Computed values

| Formula | Symmetry | Theory | Remark | Magnetization M [μB/atom] |
|---|---|---|---|---|
| linnaeite (Co₃S₄) | - | PBE+U | in its own antiferromagnetic order | 0.00 |
| spinel CdFe2O4 | Fd-3m | BLYP | in its own antiferromagnetic order | 0.00 |
| Ni3TeO6 | R3 | r²SCAN0 | in its own antiferromagnetic order | 0.00 |
| tetragonal U₃Si | - | SCAN | - | 0.00 |
| BaMn2P2 | I4/mmm | MS2 | in its own antiferromagnetic order | 0.00 |
| L21 Ru₂MnGe | - | vdW-DF-cx | in its own antiferromagnetic order | 0.00 |
| YGa | Cmcm | r²SCAN+D3 | - | 0.13 |
| cubic Laves phase LaRh₂ | - | optB86b-vdW | - | 0.00 |